DFT results

According to DFT-r2SCAN, the Shockley partial with its Burgers vector at 90° to the dislocation line in AlAs (aluminium arsenide) (F-43m) (Burgers vector 1/6⟨112⟩, line along ⟨110⟩, glide plane (111), core structure: glide set, with the single-period reconstruction, dipole array with cores 20 Å apart) (remark: not checked against measurements) has a prelogarithmic factor Kb²/4π of 0.161 eV/Å and a ΔV/L, averaged over the Al and As cores of -0.2 Å³/Å.
According to r2SCAN-D4//ωB97X-D3(BJ), gaseous SeH(CF3) (name: hydrido(trifluoromethyl)selenium) (remark: not checked against measurements) has an IE_ad of 9.84 eV, an adiabatic electron affinity Eea of 0.37 eV and a vertical electron detachment energy of the anion of 2.04 eV.
At the transition-state theory on r2SCAN+rVV10 level, (1-ethyl-1,4-cyclohexadiene)(ethylbenzene)ruthenium adsorbed on a full inhibitor layer of butanal (bound by butanal → C4H7O* + ½ H2; 3.8 per nm²) on Ru(0001) (clean surface) (1.57 nm² surface unit cell, gas-phase pressure of 10 Pa) (remark: not checked against measurements; with estimated vibrations) shows a log10 θeq of the intact molecule at 250 °C, neglecting reactions of -7.3.
At the transition-state theory on r2SCAN+rVV10 with RPBE's prefactor level, one adsorbed Co atom at a B-type step (triangular, {111}-like step face) on Co(0001) (remark: this method missed its lab check on barriers; the prefactor is assumed, and may be tenfold off; only a scale, as the barrier is under 3 kT) shows a per-path rate constant for interlayer exchange down the step at 250 °C of 1.5e+11 s⁻¹ and a per-path rate constant for interlayer exchange down the step at 400 °C of 2.8e+11 s⁻¹.
According to transition-state theory on HSE06-D3(BJ)//r2SCAN+rVV10, H2O adsorbed on a full inhibitor layer of acetic acid (bound by AcOH + NH2* → C2H3O2* + NH3; 4.3 per nm²) on a-Si3N4 with 4.3 NH2/nm² and 4.3 NH/nm² (surface cell area 1.16 nm²) (remark: r2SCAN+rVV10 missed its lab check on layers' densities and losses; one patch of a glass that a learned potential made; the slab has a lower form) has an activation energy for molecular desorption from the Arrhenius equation at 250 °C of 0.45 eV, a log10(k_des/s⁻¹) for molecular desorption at 150 °C of 10.5, a log10(k_des/s⁻¹) for molecular desorption at 250 °C of 11.6, a log10(k_des/s⁻¹) for molecular desorption at 350 °C of 12.2 and a log10(k_des/s⁻¹) for molecular desorption at 450 °C of 12.7.
According to r2SCAN+rVV10, 4-atom Mo cluster on the TiN(111) surface terminated with a monolayer of F substituting for the next N layer (most favorable lying-down configuration) (remark: an idealized termination; the flat form isn't level) has a shortest Mo-Mo internuclear distance in the cluster of 2.26 angstrom, a shortest distance to a surface F atom of 2.21 angstrom, a net Bader charge of the cluster of 0.96 e, a total Hirshfeld spin moment of the cluster of 1.0 Bohr magnetons and a cluster–support adhesion energy, E_adh (gas-phase cluster fixed in the adsorbed geometry as reference, positive for binding) of 1.35 eV.
At the r2SCAN+rVV10 level, Cl-substituted a-InGaZnO4 (initially bare, 3.4 O nm⁻² replaced, 2 Cl for each) (1.16 nm² supercell) (remark: a rebuilt layer, which a real surface needn't reach; from a provisional projection; one patch of a glass that a learned potential made) shows an average Cl–Ga ICOHP of added Cl bonded to 1 Ga of -7.10 eV and an average Cl–Ga ICOBI of added Cl atoms coordinated to 1 Ga of 0.89.
According to PBE0-D3(BJ)//ωB97X-D3(BJ), the gas-phase dissociative ionization e⁻ + WHCl3 → WHCl2⁺ + Cl + 2 e⁻ (remark: not checked against measurements) has a 0 K thermochemical limit for the reaction of 12.41 eV.
According to r2SCAN+rVV10, the reaction Si-C + H2S → Si-SH + H-C of one molecule with one Si-C bond in hydrogenated amorphous silicon carbonitride (SiCN:H) with 39% H (modelled as Si36N22C28H54) (at one 1.9 Å bond picked as typical, with the attacked Si bonded to 1 N and 3 C, and the leaving C to 1 H and 3 Si at angles of 104°, 110° and 121° to the bond) (remark: the glass is a bond-switching model) has a theoretical Eg(Γ) before the molecule arrives of 3.89 eV, a theoretical zone-centre energy gap of the cell before the neighbouring molecule reacts of 3.82 eV, a theoretical zone-center band gap of the transition-state supercell of 3.65 eV and a theoretical Eg(Γ) of the product cell of 3.33 eV.
At the RPBE//rev-vdW-DF2 level, CH3C(CH2)CH3* dissociation to CH3C(CH2)CH2* + H* over the Ru/Si-terminated CsCl-type RuSi(110) slab (remark: the reactant is unbound in this method, so this means little) shows an ETS − EIS, with the adsorbed reactant as initial state of 0.99 eV.
At the r2SCAN+rVV10 level, the band of the bend of SiH bonded to C and two Si (the lower in wavenumber of 2 such; one mode per cell) at the reacting site after the step SiH4(g) → SiH3* + H* (at the two atoms of one dimer (bare Si and bare C)) on clean Si(001)-2×1 (2.4 nm² cell) (remark: not checked against measurements; this method's intensities are noisy on Si and Ge, and weak ones by twofold or more; the structure has an imaginary mode, so may not be a minimum; the product may have lower forms) shows an absolute IR intensity A per cell (E-field perpendicular to the surface) of 0.0 km/mol.
At the DFT-r2SCAN level, Y-doped wurtzite AlN with Y on 33.3% of cation sites ((0001) film, εxx = εyy = +3%, single SQS cell (Al32Y16N48), single ferroelectric domain) (remark: the same calculation in r2SCAN+rVV10 missed its lab check) shows a d33,f along the film normal of 12.45 pm/V.